r²SCAN predicts that the complex formed by Si incorporated on the Al sublattice and Si incorporated on the Al sublattice in sapphire (aluminum(III) oxide) has an association energy (positive if bound) for Si_Al[+] + Si_Al[+] -> (Si_Al-Si_Al)[2+] of -0.44 eV and an association energy (positive if bound) for Si_Al[−] + Si_Al[−] -> (Si_Al-Si_Al)[2−] of 2.05 eV.
r²SCAN predicts that the (10-10) Sn3Ca9O2 surface (P-3m1) (terminated by a half layer of Ca, with CaSnO, 2 Ca and CaSn beneath) has an unoccupied surface-state position below the conduction band edge of 0.16 eV and an isotropic surface stress f (tensile positive) of 0.2 N/m.
HSE predicts that Si incorporated on the N sublattice in zinc carbodiimide (I-42d) (remark: further charges may be stable) has a (3+/+) transition level above the valence band of 1.62 eV, a (3+/+) transition level below the conduction band of 3.30 eV, a (+/0) donor level above the valence band of 2.27 eV, a donor ionization energy (+/0) of 2.65 eV, an acceptor ionization energy (0/−) of 2.85 eV and a (0/−) acceptor level below the conduction band of 2.07 eV.
r2SCAN with HSE06 band edges predicts that Mg on Li's site in LiAlSi2O6 (C2/c) (in the growth that favours it most) has a formation energy with the Fermi level at midgap of -0.37 eV.